First-principles data

Compound  Symmetry  Case  Method  E_ads of COOH (HSE06+D4) [eV]  E_ads of HCOO (HSE06+D4) [eV]  HSE06+D4 adsorption energy difference (COOH minus HCOO) [eV]
AlBeNi₂  #225  (110) surface  the study of adsorption in HSE06+D4 (starting from r²SCAN's structures)  -1.82  -2.20  0.38
Au₈Hf  #162  (0001) surface  the study of adsorption in HSE06+D4 (starting from r²SCAN's structures)  -0.27  -0.42  0.15